Calculated properties

When Nb<sub>2</sub>TaN<sub>5</sub> (space group Cmc2<sub>1</sub>) is calculated with r2SCAN, the mean separation ⟨d⟩ between niobium and its 6 closest neighbors is 2.091 Å.